Simulation summary

HSEsol predicts that MgVO2 in R-3m has a total magnetic moment per atom of 0.0 μ_B/atom. DFT (r2SCAN) predicts that CuAu3 in I4/mmm has a total magnetic moment per atom of 0.0 μ_B/atom. DFT (r2SCAN) predicts that TiV3Ni12 in P4/mmm has a total magnetic moment per atom of 0.0 μ_B/atom. DFT (r2SCAN) gives BiPd2Te2 in P6_3/mmc a total magnetic moment per atom of 0.0 μ_B/atom. DFT (r2SCAN) gives Sc2HfGe3 in Cmcm a total magnetic moment per atom of 0.0 μ_B/atom. DFT (r2SCAN) predicts that MnRuRh2GaSi in P3m1 has a total magnetic moment per atom of 0.0 μ_B/atom. r2SCAN+rVV10 gives ThRh2As in Cmcm a total magnetic moment per atom of 0.0 μ_B/atom. DFT (r2SCAN) predicts that Nb2Re in I4/mmm has a total magnetic moment per atom of 0.0 μ_B/atom.